Simulation summary

When a bilayer of H-MoSTe (S-Mo-Te from the bottom) sliding from AbA BcB to AbA CaC stacking (sites lettered from the bottom, anions in capitals) is calculated with r2SCAN+rVV10 (remark: not checked against measurements), the magnitude of the electrostatic potential step across a lone H-MoSTe layer on this lattice is 1.521 V.